Computed values

* Ba2 Mo1 O4 [I4/mmm, tetragonal], neutral vacancy on the O sublattice (V_O): r²SCAN M_tot(with vacancy) − M_tot(pristine) 0.85 μB
* Dy1 In1 Pt2 [P6_3/mmc, hexagonal]: r²SCAN+rVV10 volume 19.8 Å3/atom
* Ca4 Ni1 O6 [R-3c, rhombohedral]: DD-r²SCANH excess of the smallest direct bandgap over the fundamental bandgap at the DD-r2SCANH level 0.00 eV
* Ta3Zn2N [P4132], neutral N vacancy: r²SCAN M_tot(with vacancy) − M_tot(pristine) 0.00 μB
* Al1 Hf1 Mo1 [Cmcm, orthorhombic], (131) face: r²SCAN surface energy 2.32 J/m²
* Nb8 Re1 [I4/mmm, tetragonal], (301) face: r²SCAN WF 4.52 eV
* Ni3 Rh1 Y2 [R-3m, rhombohedral]: r²SCAN volume 15.7 Å3/atom
* N24 Os1 Si17 [Pm, monoclinic], spin-unpolarized: r²SCAN volume 10.6 Å3/atom
* Nb2PdTe6 [C2/m]: rev-vdW-DF2 magnetic moment per atom 0.00 μB/atom
* YNiGa5 [P4/mmm]: r²SCAN formation enthalpy -0.48 eV per atom
* Fe1 Pd6 Ta1 [P4/mmm, tetragonal], (112) face, slab: large: RPBE RPBE-calculated oxygen adsorption energy ΔE_O* -1.00 eV, CO adsorption energy (RPBE) -0.97 eV, ΔE(*O) − ΔE(*CO) (GGA-RPBE) -0.032 eV
* Al2 O6 Sr3 [I4/mmm, tetragonal], neutral vacancy on the Al sublattice (V_Al): r²SCAN (remark: unsure) M_tot(with vacancy) − M_tot(pristine) 0.00 μB
* Fe7Co24Ge [Pm-3m]: r²SCAN density ρ 8.78 g cm⁻³, energy above the lowest-energy combination of other phases 105 meV/atom, atomization energy per atom 4.69 eV per atom, D(EF) 0.49 per eV per atom
* Bi1 Sb1 Si1 Zn1 [R3m, rhombohedral]: r²SCAN+rVV10 shear modulus μ 13 GPa, Young modulus 35 GPa
* Al3 O2 Y6 [I4/mmm, tetragonal]: r²SCAN+rVV10 bulk modulus 71 GPa
* 1T-VSe2 [P-3m1, trigonal], (0001) face: r²SCAN+rVV10 surface energy 0.20 J/m²
* β-GeS2, Cu at the Ge position (Cu_Ge): r²SCAN+rVV10, against HSE06's band edges donor ionization energy ΔED from the conduction band edge 2.76 eV, acceptor ionization energy ΔEA from the valence band edge 1.76 eV, deepest defect transition level, from the nearer of the VBM and CBM 1.71 eV
* Ti2MnFe3 [P63/mmc], (10-10) surface: r²SCAN surface energy 2.52 J/m²
* Ge1 S7 Sb4 [P-3m1, trigonal], (10-12) face: r²SCAN+rVV10 surface energy 0.30 J/m²
* rhombohedral Al4C3: G0W0@r²SCAN calculated difference between the direct and fundamental G0W0 band gaps without excitonic effects 0.72 eV
* In3 Sb1 Te2 [Immm, orthorhombic]: r²SCAN+rVV10 density ρ 6.92 g cm⁻³, energy above the lowest-energy combination of other phases 43 meV/atom, atomization energy per atom 2.94 eV per atom, D(EF) 0.27 per eV per atom
* LuFe4Ge2 [Pnnm], (110) surface: r²SCAN surface energy 1.65 J/m²
* Mn1 Si2 Ti1 [Pbam, orthorhombic]: r²SCAN lowest E_f (antisite pair) 1.77 eV
* 4H-SnS2: r²SCAN formation enthalpy -0.49 eV per atom; vs lab value: SnS2 (P-3m1): formation enthalpy -36.7 kcal/mol (298 K)